Formula  Case  Functional  Remark  Result
gaseous Cu(CNMe)⁺  singlet, cation of: (methyl isocyanide)copper  ωB97X-D3(BJ)  -  ZPVE 1.301 eV; lowest harmonic frequency 145 cm-1; maximum harmonic vibrational wavenumber 3199 cm-1
amorphous In-Ga-Zn-O (In:Ga:Zn = 4:2:3)  O atom (neighbours Ga at 1.82 Å (which has 4 O), Zn at 2.04 Å (3 O), In at 2.10 Å (5 O); 2.38 Å from the defect) at an O vacancy (charge +2; the missing O was bonded to 2 In, 1 Ga and 1 Zn; nearest metals Zn at 1.8 Å, Ga at 2.5 Å, In at 2.6 Å, In at 2.7 Å and Zn at 3.5 Å)  r2SCAN with half a core hole  such values missed their lab check; a learned potential made the glass; the structure isn't a minimum in HSE06  O K-edge absorption onset shift relative to the same atom without the defect 0.66 eV; O K-edge absorption centroid shift relative to the same atom without the defect 0.22 eV
gas-phase reaction SiH3(dmp) → SiH3 + dmp  dmp: 3-dimethylaminopropyl  r2SCAN-D4//PBE0-D3(BJ)  not checked against measurements  DH_298 (bond dissociation enthalpy) 328.2 kJ/mol
a-InGaZnO$_4$ at a low density of 5.53 g/cm³  O atom (bonded to 1 In, 1 Ga and 2 Zn; 3.54 Å from the defect) at interstitial H (charge +1; as a hydroxyl; nearest metals In at 2.6 Å, In at 2.6 Å, Ga at 2.8 Å, Zn at 3.1 Å and In at 3.1 Å)  r²SCAN  such values missed their lab check; a learned potential made the glass; includes a lasting rearrangement of the glass  ¹⁷O quadrupole coupling constant (C_Q) 2.78 MHz; EFG asymmetry parameter η 0.47